Simulation summary

| Crystal | Space group | System | Functional | Result |
|---|---|---|---|---|
| Ba2TeCl2 | P-3m1 | - | DFT (r2SCAN) | magnetic moment 0.00 μB/atom |
| PtLuSi(210) surface | Pnma | - | DFT (r2SCAN) | work function 3.98 eV |
| pyrite-type CdS2 | - | - | DD-r2SCANH with spin-orbit coupling | excess of the least direct gap over the band gap by DD-r2SCANH 0.30 eV |
| AlInSeS2 | P61 | - | r2SCAN+rVV10 | formation energy -0.96 eV/atom |
| Ga2Te5 (digallium pentatelluride) | I4/m | - | HSE06, on the structure from r2SCAN+rVV10, of the electrons alone, at long wavelengths | birefringence in HSE06 0.659; refractive index in HSE06 3.549 |
| Sr7Tl3N2 | Cmmm | - | Meep, on r2SCAN | contrast of the mask's dense lines 95.8 %; mask's difference in best focus between two pitches 13.8 nm |
| PtPb2O6 | P42/mnm | - | hybrid DFT (HSE06) | calculated least direct gap 1.08 eV |
| Zn3K2O4 | C2/c | - | DFT (r2SCAN) | bulk modulus 60 GPa |
| Al3RhLi | Cmcm | - | r2SCAN+rVV10, from the optical spectrum | plasma energy of the free electrons 4.92 eV |
| WLu6O12 | R-3 | temperature: 900, bands: hse06, carriers: electrons, doping: 19 | perturbation theory (r2SCAN) | electronic permittivity, as AMSET was given it 4.4 |
| rock salt strontium telluride | - | - | r2SCAN+rVV10 | lattice thermal conductivity along a at 300 K by the Boltzmann equation in r2SCAN 11.19 W/(m K); lattice thermal conductivity along b at 300 K by the Boltzmann equation in r2SCAN 11.19 W/(m K); lattice thermal conductivity along c at 300 K by the Boltzmann equation in r2SCAN 11.19 W/(m K); free path beyond which half of the heat is carried at 300 K by the Boltzmann equation in r2SCAN 33.8 nm; mean lattice thermal conductivity with one isotope of each element at 300 K by the Boltzmann equation in r2SCAN 11.64 W/(m K); share of the heat-carrying phonons' scattering that is by four-phonon collisions at 300 K by the Boltzmann equation in r2SCAN 16.2 % |
| Sc2Y2O | P4/mmm | - | DFT (r2SCAN) | resistivity at 300 K of a square wire 8 nm wide in r2SCAN, with any correction for spin-orbit coupling 56.8 μΩ cm; Drude lifetime of the electrons at 300 K in r2SCAN, with any correction for spin-orbit coupling 7.3 fs; phonon-limited resistivity at 77 K by Ziman's formula in r2SCAN, with any correction for spin-orbit coupling 10.43 μΩ cm; plasma energy in r2SCAN, with any correction for spin-orbit coupling 3.35 eV; rise of the phonon-limited resistivity with temperature at 300 K 0.357 % per K; ratio of the highest to the lowest resistivity by direction in r2SCAN, with any correction for spin-orbit coupling 1.41 |